Calculated properties

tetragonal In1 Ni6 Ta1 (P4/mmm)
functional: r2SCAN+rVV10
formation energy: -0.2 eV/atom

tetragonal Al5 Ta1 Ti4 (P4/mmm)
functional: DFT (LDA)
remark: doubtful: it includes the strain energy of another functional's geometry
formation energy: -0.4 eV/atom

rhombohedral Ir1 Li1 Te2 (R$\bar{3}$m)
functional: DFT (LDA)
remark: doubtful: it includes the strain energy of another functional's geometry
formation energy: -0.4 eV/atom

tetragonal Ca1 Sc1 Se2 (P4/mmm)
functional: MACE-MPA-0 (machine-learned potential)
formation energy: -1.7 eV/atom

rhombohedral As1 In4 P1 Sb2 (R3m)
functional: optB88-vdW
remark: doubtful: it includes the strain energy of another functional's geometry
formation energy: -0.1 eV/atom

tetragonal C5 Hf2 Si3 (I$\bar{4}$m2)
functional: DFT-HSE06
formation energy: -0.1 eV/atom

Sr3CaSO3 (Pm-3m)
functional: DFT-r2SCAN
formation energy: -2.6 eV/atom

orthorhombic Al1 As2 B3 N2 (Cmm2)
functional: r2SCAN+SOC
formation energy: 0.0 eV/atom